Computed values

With PBEsol, we obtain for GeSi5C5Sn (space group P3m1, #156) (+1.6% biaxial strain in the (0001) plane) (remark: doubtful) an energy difference ΔE with respect to the unstrained lattice of 6.759 meV/atom.
Calculations on geikielite (magnesium titanium trioxide) (-3.6% uniaxial strain along [1-100], other dimensions held) with CHGNet 0.3.0 (machine-learned potential) yield an energy difference ΔE with respect to the unstrained lattice of 11.40 meV/atom and a uniaxial tensile stress (negative in compression) of -9.938 GPa.
Calculations on CdAuCsSe2 (space group Cmme, #67) (-0.75% biaxial strain in the (001) plane) with PET-OMAD-S (machine-learned potential) yield an energy difference ΔE with respect to the unstrained lattice of 0.272 meV/atom and a mean in-plane normal stress in the tension-positive convention of -0.192 GPa.
Calculations on Cu2CdHfSe2Te2 (space group Fmm2) (+0.5% biaxial strain in the (001) plane) with PBEsol yield an energy difference ΔE with respect to the unstrained lattice of 0.220 meV/atom and a mean in-plane normal stress in the tension-positive convention of 0.269 GPa.